DFT results

With LDA, we obtain for rocksalt-structured Al0.75Sc0.25N with substitutional Y at a cation fraction of 16.7% (zero stress, one Al28Sc12Y8N48 special quasirandom structure (SQS)) (remark: not checked against measurements) an a of 4.302 Å. Calculations on a H interstitial defect neighboring an O interstitial defect in diamond cubic Si (space group Fd-3m, #227) (charge -1, atom: O with 2 Si at 1.60 to 1.68 Å, part of the defect) with r2SCAN ΔSCF (remark: such values missed their lab check; one k-point can split like atoms by about 0.3 eV) yield an O 1s core-level shift with respect to the oxygen interstitial in the 0 charge state of -0.99 eV, an initial-state component of the O 1s XPS chemical shift, referenced to the oxygen interstitial in the 0 charge state of -0.79 eV and an O 1s XPS shift due to final-state effects (referenced to interstitial oxygen in the 0 charge state) of -0.20 eV. With r2SCAN, we obtain for H interstitial in low-density amorphous InGaZnO4 (5.53 g/cm³) (total charge +1, hydroxyl O with neighbours Ga (1.87 Å) and In (2.22 Å), 1.93 Å between H and the next O) (remark: a learned potential made the glass; this method's wavenumbers just missed their lab check) a harmonic vibrational frequency of the O-H stretch of 3448 1/cm, an O-H bond length of 0.980 Å and a Bader charge of H of 0.62 e. Calculations on an H atom (neighbours Zn at 1.69 Å (which has 4 O), In at 1.95 Å (5 O); nearest O at 2.53 and 2.54 Å) at interstitial H (charge -1; as H on metal; nearest metals Zn at 1.7 Å, In at 2.0 Å, Ga at 2.5 Å, Zn at 3.0 Å and In at 3.1 Å) in amorphous In-Ga-Zn oxide (In:Ga:Zn = 4:2:3) with r2SCAN (remark: such values missed their lab check, which had only other elements; a learned potential made the glass; usually not the lowest form at this charge; includes a lasting rearrangement of the glass) yield a C_Q(²H) of 0.066 MHz and a quadrupole asymmetry parameter η of 0.11. With DD-RSH-CAM, we obtain for S on O's site in wurtzite BeO (space group P63mc) (remark: a further charge may be stable) a lower end of the stable charge-state range of -2 e. With r2SCAN-D4/SMD//B3LYP-D4, we obtain for Si–O bond hydrolysis of the low-k SiCOH model cluster Si(CH3)2F-OSiH3 in liquid water (associative reaction in pure water with 3 more waters included explicitly) (remark: this method missed its lab check) a complexation free energy at 25 °C (reactant complex minus separated reactants) of 24.0 kJ/mol, a first transition-state Gibbs energy referenced to infinitely separated reactants (silicon–oxygen bond formation and 2 hydrogen transfers, 25 °C) of 94.6 kJ/mol, a relative Gibbs energy of the intermediate adduct (25 °C, separated reactants taken as zero) of 87.0 kJ/mol and a ΔG(separated reactants → product complex) at 25 °C of 24.6 kJ/mol. With HISS, we obtain for a Si dangling bond (backed by two O and one Ge) near the interface of SiO2 on Ge(001) (1.1 Å into the amorphous SiO2 from interface 2, total charge 0, reaction: Si• + H2O → Si-OH + H) (remark: one path at one site in one model; the bonds that change differ from those named; the released atom ends up bonded, not free; an end point may not be fully relaxed; the path dips below its end; not checked against measurements) an energy change from the isolated neutral dangling bond and gaseous H2O to the final state of -0.61 eV. With ωB97X-D3(BJ), we obtain for the gas-phase oxidative-addition reaction [Ir(acac)(CO)2] + HCl → [IrH(acac)Cl(CO)2] (acac: acetylacetonate) a net atomic charge of Ir in the product from Hirshfeld population analysis of 0.24 e. With scalar-relativistic r2SCAN, we obtain for an isolated pair of neutral Cs and La atoms (lowest electronic state found, relative to the separate atoms) (remark: not checked against measurements) an interaction energy at a separation of 0.8 Å of 802.4 eV, an interaction energy at a separation of 0.9 Å of 517.4 eV, an interaction energy at a separation of 1 Å of 345.4 eV and an interaction energy at a separation of 1.1 Å of 239.9 eV. With HSE06, we obtain for an O vacancy with 2 neighboring O replaced by 2 N, near the a-Al2O3/a-In3GaZn2O8 interface (0.4 Å from interface 1 on the amorphous Al2O3 side) (remark: one site in one model) a net magnetic moment (spin only) in charge state 0 of 0.00 Bohr magnetons. With transition-state theory on optB88-vdW//r2SCAN+rVV10, we obtain for the reaction Hf(NMe2)4 → Hf(NMe2)3* + NMe2* (Hf(NMe2)4 = tetrakis(dimethylamido)hafnium) on bare (110) face of tungsten (A = 1.13 nm², P = 10 Pa) (remark: r2SCAN+rVV10 missed its lab check on sticking probabilities; a higher saddle may lie on the way; the product can fall back, so it assumes a further step that takes 1 s; with estimated vibrations) a log10 of the net turnover frequency in s⁻¹ at 150 °C, neglecting competing reactions of 3.8, a log10 of the net turnover frequency in s⁻¹ at 250 °C, neglecting competing reactions of 3.2, a log10 of the net turnover frequency in s⁻¹ at 350 °C, neglecting competing reactions of 2.8 and a log10 of the net turnover frequency in s⁻¹ at 450 °C, neglecting competing reactions of 2.5. With r2SCAN, we obtain for ZrO2 (space group P4_2/nmc, #137) (tetragonal structure, in shear on (011) along [100], other stresses relaxed) a shear stress (true) at 1.4% applied shear strain of 0.89 GPa, a shear stress (true) at 2.4% applied shear strain of 1.27 GPa, a shear stress (true) at 3% applied shear strain of 1.38 GPa, a shear stress (true) at 3.5% applied shear strain of 1.45 GPa, a shear stress (true) at 3.9% applied shear strain of 1.40 GPa and a shear stress (true) at 4.4% applied shear strain of 1.07 GPa.